compound & system & theory & remark & result \\
\hline
formation of the [PO$_2$(OH)$_2$]⁻ anion by H⁺ release from aqueous [PO(OH)$_3$] & - & ωB97M-V/SMD//B3LYP-D4 with 12 explicit outer waters & this method missed its lab check; the method's mean absolute error on like measurements is 1.6 log units & pK_a at 25 °C 0.4; standard reaction free energy ΔG° at 25 °C 2.3 kJ mol⁻¹ \\
amorphous oxide of In and Ga in the atomic ratio 1:5 & Ga atom (bonded to 5 O; 3.76 Å from the defect) at interstitial H (charge -1; as H on metal; nearest metals Ga at 1.6 Å, Ga at 2.6 Å, Ga at 3.1 Å, Ga at 3.2 Å and Ga at 3.3 Å) & DFT (r2SCAN) & not checked against measurements; a learned potential made the glass; usually not the lowest form at this charge; without the cell's charged background, about 0.2 eV higher per unit of positive charge; with the core hole its sign may differ & initial-state ΔBE(Ga 1s) vs. the Ga mean in the defect-free film -0.01 eV; initial-state Ga 1s core-level binding energy shift relative to the same atom in the defect-free structure -0.22 eV \\
Mg-doped wurtzite ZnO with Mg on 66.7% of cation sites & (0001) film at -3% biaxial strain, one quasi-random Mg32Zn16O48 cell & DFT (r2SCAN) & not checked against measurements & k_t² 7.9 % \\
NH$_2$/NH-terminated a-Si$_3$N$_4$ (4.3 NH$_2$ nm⁻², 4.3 NH nm⁻²) & C atom (in C9H10O2Ru; bonded to 3 H and C) of reacted RuCpEt(CO)2 (inserted into a surface Si-N bond), coverage 0.86 per nm² & HSE06 ΔSCF on r2SCAN+rVV10 geometries & its lab check passed, but had no case like this; one small patch, and a learned potential made the glass; the surface is metastable, as it has a lower form; other products may be lower & C 1s core-level binding energy (CLBE, from the surface's pre-adsorption vacuum level, aligned to one measured peak) 288.25 eV \\